Calculated properties

| crystal | symmetry | system | method | remark | result |
|---|---|---|---|---|---|
| Pca2₁ ZrO2 with Sr on 3.12% and Nb on 6.25% of the cation sites | - | 0 GPa, Zr29Nb2SrO64 quasirandom supercell, single configuration, single domain, 1-axis on the long axis, 3-axis on the polarization vector as defined from cubic fluorite | DFT-PBEsol | not checked against measurements | e33 -1.57 C/m2; e31 -1.81 C/m2; e32 -1.84 C/m2; e15 -0.25 C/m2; e24 0.86 C/m2 |
| the aqueous conversion of [Y(C2H3O2)(OH)(H2O)5]⁺ (dodecahedral, singlet, ligand bound by 2 carboxyl O) to [Y(C2H3O2)(OH)(H2O)6]⁺ (square antiprismatic, singlet, ligand bound by 1 carboxyl O) | - | balanced by liquid water; ligand, in any protonation state: acetate | ωB97M-V/SMD//B3LYP-D4 with 12 explicit outer waters and a learned potential's vibrations | not checked against measurements; unsure by about 10 kJ/mol | Gibbs energy change under standard-state conditions at 25 °C 12.0 kJ/mol |
| 6-coordinate surface site on α-AlF3(01-12) | - | reaction AlCl* + F* + HCl(g) → AlCl2* + HF(g) at a top Al atom (originally bonded to 6 F), 1.92 nm² surface cell | RPBE//r2SCAN+rVV10 | not checked against measurements; a state may be metastable | reaction energy of ligand uptake 1.16 eV |
| Al2O3/Si(001) interface | - | Al atom (bonded to 5 O at 1.82 to 1.92 Å; 1.9 Å from the defect's centre; 4.9 Å into the amorphous Al2O3 from the interface) at an O vacancy (charge +2; 4.3 Å into the amorphous Al2O3 from the interface) in a stack | PBEsol ΔSCF on HSE06 geometries | atoms' shifts narrowly missed their lab check; one small model of the interface; includes a wider rearrangement of the stack; an unsure alignment; the frozen core made Al's shifts 12% off in test molecules | Al 2p binding energy shift with respect to the same atom without the defect 0.84 eV; initial-state Al 2p binding energy shift relative to the same atom in the defect-free structure 0.82 eV; ΔEB^final(Al 2p), screening term only, vs. the same atom without the defect 0.02 eV |
| monoclinic ZrO2 | P21/c | Al on Zr's site next to Al on Zr's site, charge 0, atom: Al with 6 O at 1.84 to 2.20 Å, part of the defect | PBEsol ΔSCF on r2SCAN geometries | such values missed their lab check, which had only other elements | ΔEB(Al 2p) relative to Al_Zr (q = -1) -0.39 eV |
| interstitial O near the interface of amorphous HfO2 on amorphous InGa3Zn2O8 | - | 6.3 Å into the amorphous InGa3Zn2O8 from interface 1, bonded to 1 Ga + 1 O at charge +1, bonded to 1 Ga + 1 In + 2 Zn at charge -2 | DFT-HSE06 | one site in one model; one charge is only metastable; the glass itself may hold the carrier; includes a wider rearrangement of the stack; the defect moves or rebonds away from this site; not converged with the cell's size; its depth differs with its charge; this method missed its lab check; includes rebonding | configuration-coordinate difference ΔQ between the 0 and -1 charge states 24.8 amu^½ Å |
| B3 AlAs | - | C_As-Si_Al, charge 0, atom: C with 1 Si at 1.90 Å and 3 Al at 2.08 Å, part of the defect | PBEsol ΔSCF on r2SCAN geometries | such values missed their lab check; one k-point can split like atoms by about 0.3 eV | ΔEB(C 1s) relative to C_As (q = -1) 0.91 eV |
| SiC | P63mc | C on Si's site at the Si core of the basal 90° Shockley partial, 4H polytype, Burgers vector 1/3⟨1-100⟩, line along ⟨11-20⟩, glide plane (0001), core structure: glide set, with the double-period reconstruction, one defect per 12.3 Å of line | DFT-r2SCAN | - | shortest bond length of C at the dislocation core in the 0 charge state 1.62 Å; Löwdin charge on C at the dislocation core in charge state 0 -0.15 e; distance from the dislocation core center to the most stable site, q = 0 2.5 Å; excess Voronoi volume of its most stable site in the clean dislocation core, for charge state 0 14.5 % |
| gas-phase dissociative ionization e⁻ + Ti(GeH3)(NMe2)3 → Ti(GeH3)(NMe2)2⁺ + NMe2 + 2 e⁻ | - | - | ωB97M-V//ωB97X-D3(BJ) | not checked against measurements; a ground state's spin is unsure | thermochemical threshold at 0 K 9.92 eV |
| Ir impurity at the Sigma 3 (112) symmetric tilt boundary about [1-10] in bcc Mo | - | substitutional at the most compressed Mo site, one solute per 0.73 nm² | DFT-r2SCAN | this method missed its lab check | segregation energy ΔE_seg from a bulk Mo substitutional site (negative if bound) -0.18 eV |
| 4-atom manganese cluster supported on monolayer PtSe2 in the 1T phase | - | putative global minimum, unreacted with the surface | DFT-PBEsol | the same calculation in r2SCAN+rVV10 missed its lab check; rests on an intact structure that is metastable against reacting with the surface; its magnetic state differs between methods | E_bind per atom, free-atom reference (positive = stable) 2.48 eV |
| Al | Fm-3m | Mn-Ti pair (Mn on Al's site and Ti on Al's site), 108-site supercell, 3.92 Å apart, on lattice sites 3.99 Å apart, sharing 4 host neighbours | RPBE on rescaled r2SCAN geometries | the same calculation in r2SCAN missed its lab check on indium's pairs in Cu and Ag; may not be converged with the k-mesh | pair binding energy (positive when binding is favorable) 0.027 eV |